Compound & Space group & Method & Interband ε2 (3 eV) & Interband ε2 (5 eV) \\
\hline
Ag8 P1 & I4/mmm & r²SCAN & 6.1 & 4.2 \\